When the 17 O atoms (those within 4 Å of the defect) at an O vacancy holding two H (charge 0; as two H on metals; the missing O was bonded to 1 In, 1 Ga and 1 Zn; nearest metals Zn at 2.1 Å, In at 2.1 Å, Zn at 2.7 Å, Ga at 3.0 Å and Ga at 3.1 Å) in amorphous InGaZnO4 generated with a cooling rate of 3 K/ps is calculated with r2SCAN meta-GGA (remark: not checked against measurements; a learned potential made the glass), the average O 1s XPS binding-energy shift (initial-state approximation, referenced to the same atoms without the defect) is -0.11 eV.